Computed values

With RPBE//r²SCAN+rVV10, we obtain for the etch step (*Si)2(*SiH)SiF + HF(g) + NH3(g) → (*Si)2SiF2 + *SiH2 + NH3(g) (HF breaking the Si-Si dimer bond, with NH3 as the proton's relay) on dimer-reconstructed Si(100)-(2×1) surface with each dimer atom capped by one H (1.18 nm² supercell) (remark: r2SCAN+rVV10 missed its lab check on barriers; a higher saddle may lie on the way; the saddle covers only a later part of the step; the saddle covers only part of the step) an energy barrier of the back reaction from the adsorbed products of 1.25 eV.
Calculations on v_B in c-boron nitride (charge -1, spin 1, about Cs symmetry, nucleus: B with 4 N at 1.51 to 1.58 Å, 1.51 Å from the atom with the most spin, mean of 2 alike) with hybrid DFT (HSE06) (remark: in a test radical the isotropic part was over 25% off the all-electron value) yield a smallest-magnitude ¹¹B A-tensor principal component of -6.65 MHz, a ¹¹B principal hyperfine component A_2 (intermediate in magnitude) of -10.2 MHz, a principal ¹¹B hyperfine coupling constant with the largest absolute value of -11.0 MHz and a core contribution to A_iso(¹¹B) of 0.98 MHz.
With rev-vdW-DF2, we obtain for the surface reaction SiICH2CHCH2* → SiCH2CHCH2* + I* on the Ni-terminated δ-Ni2Si(100) surface (axes b < a < c) (remark: not checked against measurements) an energy of reaction with all species adsorbed separately of -0.55 eV.
Calculations on an O atom (bonded to 1 Al at 1.75 Å and 1 Ta at 1.86 Å with an angle of 132°; 3.4 Å from the defect's centre; 2.0 Å into the amorphous Al2O3 from the electrode's outer plane) at an O vacancy (2.0 Å into the amorphous Al2O3 from the electrode's outer plane) in a stack of TaN(001)/a-Al2O3/TaN(001) stack with 4.8 extra O atoms per nm² with PBEsol ΔSCF on r²SCAN geometries (remark: atoms' shifts narrowly missed their lab check; one small model of the interface; the stack has a lower, rebuilt form; a lower structure may be missing) yield a defect-induced shift in the O 1s binding energy of the same atom of 0.44 eV, a contribution of initial-state effects to the oxygen 1s XPS shift compared with the same atom without the defect of 0.53 eV and a final-state component of the O 1s CLS vs. the same atom in the defect-free cell of -0.09 eV.
Calculations on the band of the O-H stretch of OH bonded to two Al (the higher in wavenumber of 2 such; 2 modes per cell) at the reacting site before the step O-H* + HfCl4 → O-HfCl3* + HCl on hydroxylated α-Al2O3(0001) surface with 15.3 bridging OH groups per nm² (1.4 nm² surface cell) with DFT (PBEsol) yield a mean bond length ⟨r⟩ of the stretching bonds of 0.968 angstrom.
With harmonic transition-state theory on rev-vdW-DF2, we obtain for C2H4(ads) → CH2CH(ads) + H(ads) on Mo(110) at an O precoverage of 8.0 nm⁻² (supercell area of 1.12 nm²) (remark: this method missed its lab check on clean surfaces' barriers; the layer rearranges into a higher form than its reference, and a lower one may exist) a log10(k_f/s⁻¹) at 200 °C of 6.6, a log10(k_f/s⁻¹) at 300 °C of 7.8, a log10(k_f/s⁻¹) at 400 °C of 8.6 and a base-10 logarithm of the per-site reverse rate constant in s⁻¹ at 300 °C and unit coverages of 7.7.
Calculations on the reaction B2H6 → B2H5* + H* (in which further bonds part too, opening one of the surface's Si-O bonds) on dried amorphous SiO2, with strained, exposed Si and 1.4 free OH per nm² (1.45 nm² cell, gas at 10 Pa) with transition-state theory on optB88-vdW//r²SCAN+rVV10 (remark: r2SCAN+rVV10 missed its lab check on sticking probabilities; one patch of a glass that a learned potential made; the slab has a lower form) yield a k_B T² d ln k/dT for the reaction from the adsorbed state at 250 °C of 0.62 eV, a log10(k/s⁻¹) from the adsorbed state at 250 °C of 5.1 and a log10 of the one-way (forward) rate per site in s⁻¹ at 250 °C, with no reverse reaction of -0.6.
With HSE06 on r²SCAN+rVV10 geometries, we obtain for polar o-HfO2 with 6.25% of the cations replaced by Mn and 3.12% of the O sites left vacant as compensation (stress-free, one SQS (Hf30Mn2O62), homogeneous switching, polar layers become spacers and spacers become polar) a theoretical band-gap energy (at the transition state) of 4.05 eV.
With DFT (r2SCAN), we obtain for the asymmetric 48.9° grain boundary (1 -4 0)/(-10 -2 7) (Σ51) in fcc Ir an area-normalized excess volume of 0.40 angstrom and a nearest-neighbor Ir-Ir distance (shortest) of 2.33 angstrom.
Calculations on HfCl4 adsorbed on a full inhibitor layer of aniline (bound by aniline → C6H6N* + H*; 4.5 per nm²), less one molecule per cell, on bare C54-TiSi2(001) (1.57 nm² cell) with transition-state theory on rev-vdW-DF2//r²SCAN+rVV10 (remark: not checked against measurements; the slab has a lower form; with estimated vibrations) yield a log10(k_des/s⁻¹) for molecular desorption at 150 °C of 12.2.
With DFT (r2SCAN), we obtain for copper(I) phosphide (P-3m1, No. 164) (at the r2SCAN equilibrium geometry) (remark: the lattice has imaginary phonons at 295 K in one or more functionals) a ballistic conductance per unit area across the (0001) plane of 0.451 ×10¹⁵ S/m², a ballistic conductance per unit area across the (10-10) plane of 0.575 ×10¹⁵ S/m², a ballistic conductance per unit area across the (11-20) plane of 0.566 ×10¹⁵ S/m² and a ballistic conductance per unit area across the (10-11) plane of 0.575 ×10¹⁵ S/m².
Calculations on a C atom (bonded to O and W; one of 3 alike) of intact adsorbed W(CO)6 on Ru(0001) (clean surface) (surface coverage 0.99 nm⁻²) with RPBE ΔSCF on r²SCAN+rVV10 geometries (remark: its lab check passed, but had no case like this; at best metastable, as a reacted form is lower) yield a C 1s core-level binding energy relative to E_F (calibrated against one experimental peak) of 285.60 eV.